Calculations on the reaction Ru(C2H5)Cp(CO)2* → RuCp(CO)2* + C2H5* on Ru(0001) precovered with 1.3 (Cp) per nm² (in-plane cell area 1.59 nm²) with rev-vdW-DF2 yield a Ru-C bond length in the transition state (breaking bond) of 2.60 Å, a ν_imag of the transition state (magnitude, slab frozen) of 333 1/cm, a net adsorbate charge at the transition state from Bader analysis of -1.03 e and a zero-point energy contribution to the forward activation barrier of -0.11 eV.
Calculations on the reaction Ru(acac)2(CO)2* → Ru(acac)2(CO)* + CO* on Al-terminated RuAl(100) precovered with 1.9 acac per nm² (1.61 nm² cell, acac: acetylacetonate) with rev-vdW-DF2 (remark: the barrier may be too high, as the path starts above the reactants' lowest state; the saddle has no imaginary mode on a rigid slab) yield a Ru-C bond length in the transition state (breaking bond) of 3.04 Å, a net adsorbate charge at the transition state from Bader analysis of -3.81 e and a zero-point energy contribution to the forward activation barrier of -0.04 eV.